{"compound": "VMoGe4 (vanadium molybdenum germanide)", "space_group": "Cmme, No. 67", "system": "2 + 2 superlattice", "method": "optPBE-vdW", "average volume per atom [Å3/atom]": 15.3}
{"compound": "TiS2 (titanium sulfide)", "space_group": "P63/mmc, No. 194", "method": "r²SCAN+D3(BJ)", "calculated band-gap energy [eV]": 0.00, "experimental value": "TiS2 (C6, P-3m1): optical gap 0.7 eV (298 K, Ti1+xS2, x near 0)"}
{"compound": "Te2As2S", "system": "sheet, two layers, turned 180°, Te over S", "method": "PET-MAD-S 1.6+D3(BJ) (machine-learned potential)", "binding energy per unit area between the two layers [J/m²]": 0.341}
{"compound": "BSi2As", "space_group": "I-42d, No. 122", "method": "PET-MAD-S 1.6 (machine-learned potential)", "elastic constant C44 [GPa]": 96.38, "VRH Poisson's ratio": 0.211, "empirically estimated Vickers hardness [GPa]": 11.53, "polycrystalline longitudinal sound velocity [km/s]": 7.579, "transverse wave speed c_T in a polycrystalline solid [km/s]": 4.588, "θ_D^el [K]": 596.2}
{"compound": "Cs2Au2TeSe", "space_group": "C2/m", "system": "2 + 2 superlattice", "method": "mTASK", "orientationally averaged effective hole mass (harmonic average) [m_0]": 0.986}
{"compound": "In3Ga3P4As2", "space_group": "C222, No. 21", "system": "1 + 1 superlattice", "method": "evGW@r²SCAN", "calculated band-gap energy [eV]": 1.47}
{"compound": "CaAsH", "space_group": "R3m, No. 160", "method": "MACE-MPA-0 (machine-learned potential)", "formation enthalpy [eV atom⁻¹]": -0.69}
{"compound": "IrAl5", "space_group": "P4/mmm", "method": "PBEsol", "formation enthalpy [eV atom⁻¹]": -0.29}